DFT results

When the homogeneous gas reaction in which TiHBr3 and BH3 swap ligands to yield TiH2Br2 and BH2Br is calculated with ωB97X-D3(BJ), the distance between the newly bonded Ti and H atoms in the first product is 1.67 Å, the Mayer bond order of the new Ti-H bond in the first product is 0.97, the Hirshfeld charge of Ti in the first product is 0.41 e, the newly formed B–Br bond distance in product 2 is 1.89 Å, the Mayer bond index for the B-Br bond formed in the second product is 1.34 and the Hirshfeld (stockholder) charge on the second product's B atom is 0.15 e. When the homogeneous gas reaction in which TiHI3 and SiH4 swap ligands to yield TiH2I2 and SiH3I is calculated with ωB97X-D3(BJ), the distance between the newly bonded Ti and H atoms in the first product is 1.67 Å, the Mayer bond order of the new Ti-H bond in the first product is 0.98, the Hirshfeld charge of Ti in the first product is 0.34 e, the newly formed Si–I bond distance in product 2 is 2.42 Å, the Mayer bond index for the Si-I bond formed in the second product is 1.14 and the Hirshfeld (stockholder) charge on the second product's Si atom is 0.28 e.